Calculated properties

According to GGA-PBE, a neutral Al vacancy (site 3 of 3) in YGa2Al3N6 (Cm) (36-atom cell, from the pure elements) has a defect formation energy of 8.4 eV.
According to HSE, an ultrathin sheet of ordered HfSe0.75S0.25Te (remark: doubtful: the step to a band edge, which was taken from another method's bands, may not hold here) has an ionization potential (IP) of 5.0 eV.
At the optB88-vdW level, Ta3Ge4Si2 (C2, No. 5) (remark: doubtful: it includes the strain energy of another functional's geometry) shows a formation energy of -0.1 eV/atom.
According to GLLB-SC, 2H-WSSe has an average electron effective mass of 0.49 mₑ.